DFT results

compound, system, functional, remark, mean Born effective charge of Hf [e], mean Born effective charge of Zr [e], mean Born effective charge of O [e], mean Born effective charge of N [e]
"tetragonal Hf0.5Zr0.5O2 (P42/nmc) doped with nitrogen on 3.12% of the anion sites, charge-balanced by oxygen vacancies on 1.56% of the O sites", "in-plane lattice fixed to the polar phase's (001) plane at -2% biaxial strain, most stable orientation of this phase, one Hf16Zr16O61N2 special quasirandom structure", r2SCAN+rVV10, "the tetragonal cell is distorted, and is tetragonal only on average", 5.28, 5.38, -2.69, -3.30